Computed values

Bi1 Cl1 Dy1 Nd1 O4 [P4mm, tetragonal] by HSE06 hybrid DFT (remark: 4f levels left out) => computed direct band gap 3.34 eV
Cu2MoO4 [C2/c], temperature: 900, bands: hse06, carriers: electrons, doping: 19 by AMSET without the carriers' screening of phonons (r²SCAN's bands fitted to HSE06's, with spin-orbit coupling) => μ_n at 900 K from AMSET 1 cm²/(V s), electron mobility μ_e at 900 K along the second-highest-mobility axis (AMSET) 1 cm²/(V s), Fröhlich scattering fraction for electrons in the impurity-free crystal at 900 K 87 %, electron POP scattering rate at 900 K (undoped crystal) 310.9 per ps, electron mobility at n = 10¹⁹ cm⁻³ and 900 K (AMSET) 1 cm²/(V s), AMSET n-type conductivity at 900 K for n = 10¹⁹ cm⁻³ 1 S/cm
zirconium germanate [Cmmm, orthorhombic] by r2SCAN meta-GGA => bulk modulus K 229 GPa; vs expt.: ZrGeO4 (I41/a): bulk modulus = 238 GPa
Al1 B1 O5 Ti1 [Pnnm, orthorhombic] by r²SCAN+U, harmonic => lowest q = 0 optical phonon wavenumber at the r2SCAN+U level (negative for an unstable mode) 117 cm⁻¹, r2SCAN+U maximum zone-center phonon frequency without the nonanalytic correction 1092 cm⁻¹, wavenumber of the softest cell-doubling mode from r²SCAN+U (negative when imaginary) 84 cm⁻¹, frequency of the most unstable phonon mode from r²SCAN+U (negative, or 0 if all modes are stable) 0 cm⁻¹, ω_max (r2SCAN+U) 1093 cm⁻¹, r²SCAN+U mean phonon frequency ⟨ω⟩ 527 cm⁻¹